DFT results

We ran HSE on BeP₂Si (I4̄2d, No. 122) and found that its formation energy is -0.46 eV/atom.